formula & symmetry & functional & density [g/cm³] & mean distance to the nearest neighbour [Å] & lattice constant a [Å] & lattice constant b [Å] & lattice constant c [Å] & mean distance from the Ag site to its 8 nearest neighbours [Å] \\
\hline
orthorhombic AgMgHBr₂ & Pmmm & DFT-PBEsol & 4.991 & 2.427 & 3.610 & 3.621 & 7.457 & 3.061 \\